Computed values

Formula, Symmetry, Theory, Remark, Result
C22H12Te4, P-1, LDA, doubtful, me* 2.77 m0
MnRu3Ge4, R3, r²SCAN, -, density of states within about 0.2 eV of the Fermi energy 0.504 states/eV per atom; spin polarization ratio near the Fermi energy 23.64 %; highest spin magnetic moment among all atomic sites 3.408 μ_B